First-principles data

compound; system; method; remark; result
HCOO on Ru(0001) with 5.9 preadsorbed Cl atoms per nm²; 1.02 nm² cell; rev-vdW-DF2; -; "q_ads (Bader) -0.56 e; ΔΦ_ads -0.12 eV; top harmonic vibrational frequency of the adsorbed species 2966 cm⁻¹"
NH2 adsorbed on bare Si(111), with adatoms and rest atoms (2×2); coverage 0.65 per nm², intact; r²SCAN+rVV10; "the gap nearly closes, so it's sensitive to the cell and method; some Bader basins are ill defined"; adsorbate net charge from Bader analysis -0.78 e
TiCpCl3 adsorbed on Al-terminated Al3Ti(110) precovered with 17.1 H per nm²; 1.4 nm² cell; rev-vdW-DF2; "the layer rearranges into a higher form than its reference, and a lower one may exist; the search may have missed a lower arrangement of the layer"; "q_ads (Bader) -1.10 e; ΔΦ_ads -0.23 eV; top harmonic vibrational frequency of the adsorbed species 3164 cm⁻¹"
Si3H8 adsorbed on Si-terminated MnP-type RhSi(011) (axes b < a < c) precovered with 4.4 PF3 per nm²; 1.58 nm² cell; rev-vdW-DF2; it may split as it lands; "q_ads (Bader) 0.04 e; ΔΦ_ads 0.03 eV; top harmonic vibrational frequency of the adsorbed species 2162 cm⁻¹"
C2H5 on Rh(111) with 9.9 preadsorbed F atoms per nm²; 1.01 nm² cell; rev-vdW-DF2; -; "q_ads (Bader) 0.30 e; ΔΦ_ads -0.67 eV; top harmonic vibrational frequency of the adsorbed species 3087 cm⁻¹"
Ti(OiPr)4 adsorbed on Si0.5Ge0.5(100), with OH on each dimer's Si and H on its Ge, on alternate sides of the row; coverage 0.41 per nm², intact; r²SCAN+rVV10; one random arrangement of the alloy; "adsorbate net charge from Bader analysis 0.04 e; vacuum-level change caused by the adsorbate -0.41 eV"
NO on clean Cu2O(111); coverage 0.81 per nm², intact; r²SCAN+rVV10; "distant slab atoms move, so it may depend on the cell's size; the surface is metastable, as it has a lower form"; "adsorbate net charge from Bader analysis -0.24 e; vacuum-level change caused by the adsorbate -0.05 eV; magnitude of the net Hirshfeld spin moment on the adsorbate 0.87 μB"
SiH3 on δ-Ni2Si(100) in the b < a < c setting, Ni-terminated, precovered with Si (13.4 nm⁻²); 1.05 nm² cell; rev-vdW-DF2; the surface itself rearranges; "q_ads (Bader) 0.08 e; ΔΦ_ads -0.21 eV; top harmonic vibrational frequency of the adsorbed species 2152 cm⁻¹"
CH3CHI on Ir(111) with 11.6 preadsorbed F atoms per nm²; 1.03 nm² cell; rev-vdW-DF2; -; "q_ads (Bader) 0.65 e; ΔΦ_ads -1.48 eV; top harmonic vibrational frequency of the adsorbed species 3067 cm⁻¹"
AlH(CH3) adsorbed on Al-terminated γ-TiAl(110) precovered with 17.5 F per nm²; 1.37 nm² cell; rev-vdW-DF2; "the surface itself rearranges; the layer rearranges into a lower form than its reference; the search may have missed a lower arrangement of the layer; may include a further rebuilding of the surface"; "q_ads (Bader) 0.93 e; ΔΦ_ads -0.09 eV; top harmonic vibrational frequency of the adsorbed species 3015 cm⁻¹"
SiH2(NHtBu)2 adsorbed on bare Ti(0001); coverage 0.64 per nm², intact; r²SCAN+rVV10; "the slab's magnetism is unchecked; the slab's magnetism is probably much exaggerated; at best metastable, as a reacted form is lower in r2SCAN+rVV10; some Bader basins are ill defined"; adsorbate net charge from Bader analysis -1.41 e
SiH2(NHtBu)2 adsorbed on hydroxylated rutile SnO2(110), with 4.7 terminal OH and 4.7 bridging OH per nm²; coverage 0.58 per nm², intact; r²SCAN+rVV10; at best metastable, as a reacted form is lower in r2SCAN+rVV10; "adsorbate net charge from Bader analysis 0.06 e; vacuum-level change caused by the adsorbate -0.25 eV"
CH3CH2I(ads) on Mo(110) with an initial EtCp coverage of 2.3 per nm²; 1.75 nm² cell; rev-vdW-DF2; -; "q_ads (Bader) -0.19 e; ΔΦ_ads 0.00 eV; top harmonic vibrational frequency of the adsorbed species 3046 cm⁻¹"
SiHCl3 on the GaN(0001) surface with 3/4 ML OH and 1/4 ML H2O on the top Ga atoms; coverage 0.95 per nm², intact; r²SCAN+rVV10; "the slab has an unscreened polarization field; the surface is metastable, as it has a lower form; at best metastable, as a reacted form is lower in r2SCAN+rVV10"; "adsorbate net charge from Bader analysis 0.01 e; vacuum-level change caused by the adsorbate 0.22 eV"
CH3CH(CH)NCHCNC(CH3)CH3 adsorbate on the Co/Si-terminated CoSi2(110) facet; -; rev-vdW-DF2; -; "q_ads (Bader) -2.16 e; work function shift on adsorption at 1 adsorbate per 1.62 nm² -1.13 eV; top harmonic vibrational frequency of the adsorbed species 3040 cm⁻¹"
Si2H6 adsorbed on Ru/Si-terminated CsCl-type RuSi(110) precovered with 12.3 F per nm²; 0.97 nm² cell; rev-vdW-DF2; "the surface itself rearranges; the layer rearranges into a lower form than its reference; an adsorbed state may be short-lived; it may split as it lands; the layer has a lower arrangement that the search missed; may include a further rebuilding of the surface"; "q_ads (Bader) 0.09 e; ΔΦ_ads -0.42 eV; top harmonic vibrational frequency of the adsorbed species 2192 cm⁻¹"